Calculations on NaBa4Sb3O12 in Im-3m, no. 229 (temperature: 300 K) with DFT-r2SCAN yield a median free path of the heat carriers of 24 nm, a median velocity of the phonons responsible for heat conduction of 2.8 km s⁻¹ and a median lifetime of heat-carrying phonons of 7.9 ps.